DFT results

We ran optB88-vdW//rev-vdW-DF2 on the reaction CHCHCCHCHCHCCH* + O* → CHCHCCHCHCHCC* + OH* on Rh(100) (remark: not checked against measurements) and found that its reaction energy (each species adsorbed separately) is 0.21 eV.

When a surface Hf atom (bonded to 4 O, and to 2 F of the adsorbate; 0.9 Å below the adsorbate-free surface's top heavy atom) beside reacted NF3 (split into N (on O) and 3 × F (on Hf)) on bare monoclinic HfO2(001) (coverage 0.95 per nm²) is calculated with HSE06 ΔSCF on r2SCAN+rVV10 geometries (remark: its lab check passed, but had no case like this; the surface is metastable, as it has a lower form; its calibration, in a metal, may not carry over; other products may be lower; less sure for a transition metal in a compound), the core-level Hf 4f7/2 binding energy (from the vacuum level of the adsorbate-free surface, calibrated to one measured line) is 22.42 eV.

When a free-standing (-111) film of 6 cation layers cut from monoclinic (P21/c) ZrO2 (2×1 cell, bare, doped with 2 Y for Zr and 1 O vacancy per 89 Å² cell, dopants in the second cation layer) is calculated with r2SCAN on r2SCAN+rVV10 geometries (remark: not checked against measurements; includes a move of the O vacancy to the surface), the solution energy (taking up bixbyite Y2O3 and giving off monoclinic ZrO2) is 0.426 eV per Y and the change on doping in the vacuum-level step (face near the dopants minus far face) is -0.31 eV.

We ran r2SCAN on r2SCAN+rVV10 geometries on a surface In atom (bonded to 5 O; 1.4 Å below the adsorbate-free surface's top heavy atom) beside reacted HCl (split into Cl (on In) and H (on O)) on hydroxylated bixbyite In2O3(111), with 3.4 bridging OH per nm² (coverage 0.56 per nm²) (remark: other products may be lower) and found that its Bader charge of In (ground state) is 1.91 e and its Bader charge of In (with the core hole, counting its charge) is 2.32 e.